Computed values

compound, case, functional, remark, result
isolated slab with 8 metal-atom layers built from bulk P42/nmc HfO2 in the (112) orientation, "planes indexed in a 3.6 × 3.6 × 5.2 Å lattice, strained by +3% along both in-plane axes, bare surfaces", HSE06 on r²SCAN+rVV10 geometries, "not checked against measurements; the film left that phase as it relaxed, and what it became depends on the search; the k-mesh can miss a band edge", average ionization potential of the two surfaces 7.84 eV; mean electron affinity of the two faces 1.71 eV; calculated bandgap (counting any surface states) 6.1 eV
a free-standing (001) film of 2 cation layers cut from polar orthorhombic (Pca21) ZrO2, "polar axis c, 1×2 cell, with 1 × (O²⁻ added on the positive face and O²⁻ taken off on the negative face) per 53 Å² cell, faces named by its polarization as cut", HSE06 on r²SCAN+rVV10 geometries, "not checked against measurements; the film left that phase as it relaxed, and what it became depends on the search; the k-mesh can miss a band edge", ionization energy (IE) of the surface toward which the polarization points 8.13 eV; ionization energy of the negative polar surface 7.86 eV; EA of the positively polarized surface 2.89 eV; electron affinity of the negative polar surface 2.62 eV; calculated bandgap (counting any surface states) 5.2 eV
"freestanding Hf0.5Zr0.5O2 membrane with (010) faces and 6 cation layers, derived from the polar oIII polymorph (Pca2_1)", "polar along c, Hf and Zr ordered in alternate layers, after adsorption of 2 H2O on each face of the 27 Å² cell", one-shot HSE06 on r²SCAN+rVV10 orbitals and geometries, not checked against measurements; sensitive to the arrangement of H; the k-mesh can miss a band edge, average ionization potential of the two surfaces 7.83 eV; mean electron affinity of the two faces 1.96 eV; calculated bandgap (counting any surface states) 5.9 eV